DFT results

crystal & symmetry & theory & remark & calculated band gap E$_{g}$ [eV] \\
\hline
BaSrHf2O6 & Amm2 & RPBE & doubtful & 3.62 \\
Na$_{2}$W$_{3}$O$_{9}$ & P$\bar{3}$m1, #164 & PBE & - & 0.00 \\